Within DFT-r2SCAN, a neutral N-site vacancy (next to 1 Hf, 3 Ti and 2 Zr) in HfZrTi$_2$N$_4$ [#119] (pure-element reservoirs, 32-atom supercell) (remark: doubtful: it includes the strain energy of another functional's geometry) is found to have a defect formation energy of 3.35 eV.
Within rSCAN, TaVO$_5$(010) surface [#11] (9.3 Å thick film) is found to have an electron affinity (EA) of 5.31 eV.
Pb$_5$S$_4$Se(110) surface [#139] (5.9 Å thick film) was studied in PET-MAD-S 1.6 (machine-learned potential), where its surface energy σ equals 0.14 J m⁻².
The (111) facet of Cs$_2$ZrI$_6$ (cesium zirconium iodide) [#225] (6.7 Å thick film) was studied in DFT-PBEsol, where its electron affinity (EA) equals 3.77 eV.
WMoS$_3$O [#38] was studied in PET-MAD-S 1.6 (machine-learned potential), where its Θ$_D$ (elastic) equals 450.5 K.
VW$_2$Ta$_3$C$_6$ [#174] was studied in PET-OMAD-S (machine-learned potential), where its bulk modulus B equals 277 GPa.
The (100) surface of WRuO4 [Cmmm] (6.8 Å film) was studied in DFT-PBE, where its electron work function equals 5.57 eV.
Within PET-OMat-S (machine-learned potential), Pt$_6$Se$_5$STe$_6$ [#157] (remark: doubtful: it includes the strain energy of another functional's geometry) is found to have an alloy formation enthalpy from the P$\bar{3}$m1 parent compounds PtSTe and PtSeTe of 1.752 meV atom⁻¹.
In the lab, ScN (Fm-3m) shows a band gap of 0.9 eV. Within DFT-HSE06, B1 scandium nitride is found to have a calculated band gap of 0.90 eV.
Experiment gives Al0.5In0.5N (alloy, wurtzite, P63mc) an optical gap of 2.56 eV (film, sputtered on sapphire, degenerate n-type 10^20-10^21 cm-3, Burstein-Moss shifted). Sn incorporated on the Al sublattice in InAlN$_2$ [#156] (ε$_{biaxial}$ = +1.6%, strain plane (0001) in the ordered-cell basis, doping level 1/9) was studied in DFT-PBE, where its calculated widest DOS gap near the Fermi level E$_F$ equals 0.722 eV and its calculated electronic gap between occupied and empty levels equals 0.000 eV.
Within DFT-r2SCAN, TaNb$_3$N$_4$ [#5] is found to have a calculated band gap of 0.58 eV.
The (110) surface of rock-salt ZrN [Fm-3m] (6.4 Å film) was studied in DFT (LDA) (remark: doubtful: it includes the strain energy of another functional's geometry), where its surface energy σ equals 3.15 J m⁻².
A neutral Hf-site vacancy (site 1 of 2) in Hf$_2$MoWO$_{10}$ [#8] (28 atoms/cell) was studied in DFT-PBE (remark: doubtful: the average over energy may be far from the value at the Fermi level itself, and can even change the other way), where its DOS near E$_F$ (about ±0.4 eV) equals 0.050 states/eV per atom.
Within DFT-PBEsol, a (0001) film of SiO2 (about 7 Å thick, with Se for the outermost O) is found to have a calculated lowest direct band-gap energy E$_{dir}$ of 2.299 eV.
Within r2SCAN+rVV10, a nanosheet of Hf$_4$PtS$_8$Se$_2$ is found to have an E$_f$ of -1.44 eV atom⁻¹.
Within DFT-PBE, SnSi$_2$(11$\bar{2}$0) surface [#156] (film thickness: 6.2 Å, termination: H) is found to have an electron affinity (EA) of 3.22 eV.
Within DFT-PBEsol, a neutral Co-site vacancy in spinel cobalt chromite [#227] (pure-element reservoirs, 28-atom supercell) is found to have a defect formation energy of -0.07 eV.
The (010) surface of InGa2Al2As5 [Imm2] (8.1 Å film) was studied in TPSS, where its ionization energy equals 5.06 eV.
A nanosheet of CdGeBr$_6$ was studied in DFT-PBEsol, where its ionization energy equals 6.92 eV.
C incorporated on the N sublattice in Ca$_2$N (dicalcium nitride) [#166] (with 14.3% carbon) was studied in DFT-PBE, where its DOS near E$_F$ (about ±0.4 eV) equals 0.352 states/eV per atom.
Within DFT-PBE, Zn$_5$S$_3$SeTe(100) surface [#44] (4.0 Å thick film) is found to have an electron affinity (EA) of 3.34 eV.
Within rSCAN, In$_2$GaSb$_3$ [#156] (biaxial ε$_∥$ = +2% in (0001) ∥ {111}_cubic) (remark: doubtful) is found to have a DOS near E$_F$ (about ±0.4 eV) of 0.041 states/eV per atom.
Within DFT (LDA), a sheet of MoW2S6 [Cm] (2 layers) (remark: doubtful) is found to have an electron affinity (EA) of 4.43 eV.
Within PW91, alpha′-Ag$_3$In(111) surface [#221] (7.3 Å thick film) is found to have an electron work function of 4.35 eV.
Within DFT-PBE, TaMoN$_2$(10$\bar{1}$0) surface [#164] (7.5 Å thick film) is found to have an average nearest-neighbor distance of 2.136 Å, a vertical distance between the film's topmost and bottommost nuclei of 6.281 Å and a minimum distance between any two atoms of 2.092 Å.
Within DFT (LDA), the (010) facet of Ag$_3$O$_4$ (silver(II,III) oxide) [#14] (13.8 Å thick film) is found to have a calculated band gap of 0.00 eV.
Within DFT (LDA), CaPbS$_2$(11$\bar{2}$0) surface [#166] (8.1 Å thick film) is found to have an ionization energy of 4.67 eV.
Experiment gives CdSnAs2 (I-42d) an electron affinity of 4.9 eV. chalcopyrite cadmium tin arsenide(110) surface (4.3 Å thick film) was studied in DFT-PBEsol, where its electron affinity (EA) equals 4.23 eV.
Within DFT-PBEsol, CrZrN$_2$ [#123] is found to have a cell parameter a of 3.111 Å, a unit-cell parameter c of 4.354 Å, a mass density of 6.748 g/cm³, an average nearest-neighbor distance of 2.177 Å and a minimum distance between any two atoms of 2.177 Å.
Within DFT-PBEsol, the (0001) surface of Ti3S4 [P63/m] (8.4 Å film) is found to have a DOS near E$_F$ (about ±0.2 eV) of 0.761 states/eV per atom.
A sheet of Ga2SeS [R3m] (2 layers) was studied in HSE06@PBE (remark: doubtful), where its electron affinity (EA) equals 3.94 eV.
Se incorporated on the S sublattice (next to 2 Sn and 1 Zr) in ZrSnS$_4$ [#10] (1 of 16 replaced) was studied in PBE+D3(BJ), where its substitution energy equals 0.31 eV.